Simulation summary

Task: estimate the DFT-PBEsol result for ScGa2 (Fd-3m).
Answer: density 6.034 g/cm³, mean distance to the nearest neighbour 2.769 Å, lattice constant a 7.405 Å and mean distance from Ga to its 6 nearest neighbours 2.618 Å

Q: What does HSE06@PBE give for a (11-20)-oriented surface of ordered In0.5Ga0.5N (P3m1) (8.4 Å thick film)?
A: The ionization potential is 6.14 eV.